* amorphous InGaZnO4 of low density (5.53 g/cm³), O atom (bonded to 1 In, 1 Ga and 2 Zn; 3.82 Å from the defect) at interstitial H (charge -1; as H on metal; nearest metals Zn at 1.7 Å, Zn at 1.9 Å, Zn at 2.1 Å, Ga at 2.7 Å and Zn at 2.7 Å): r²SCAN (remark: not checked against measurements; a learned potential made the glass; usually not the lowest form at this charge; without the cell's charged background, about 0.2 eV higher per unit of positive charge; with the core hole its sign may differ) initial-state O 1s core-level binding energy shift relative to the O average in the defect-free film -0.21 eV, initial-state contribution to the O 1s binding energy shift, referenced to the same atom with no defect present -0.17 eV